| Formula | Space group | Theory | Remark | Result |
|---|---|---|---|---|
| In<sub>2</sub>SbAlP<sub>3</sub>As | #6 | DFT-r2SCAN | - | average DOS within approximately ±0.4 eV of the Fermi level 0.091 states/eV per atom; highest zone-center phonon frequency of the computed cell 437.2 cm-1 |
| Zr<sub>3</sub>Ir<sub>6</sub>FeCo<sub>2</sub> | #12 | LDA (VWN) | not the ground state | average DOS within approximately ±0.4 eV of the Fermi level 1.006 states/eV per atom; degree of spin polarisation around E<sub>F</sub> -14.33 %; largest on-site spin moment 1.826 μB |